Simulation summary

1. β-Ga2O3 in C2/m, interstitial Al, charge +3, no free-carrier scattering, 1e20 defects/cm³, averaged over directions: PBEsol (partly with r2SCAN force constants) + T-matrix and Boltzmann transport (remark: the same calculation in r2SCAN missed its lab check on dopants that give free carriers; the defect's scattering is probably a little low) κ_L (300 K, boundary MFP 20 nm) 4.26 W m-1 K-1, κ_L (300 K, boundary MFP 100 nm) 6.18 W m-1 K-1, κ_L (300 K, boundary MFP 1000 nm) 9.12 W m-1 K-1